In2GaSb3 [Imm2] was studied in DFT-r2SCAN, where its heat of formation equals -0.23 eV atom⁻¹.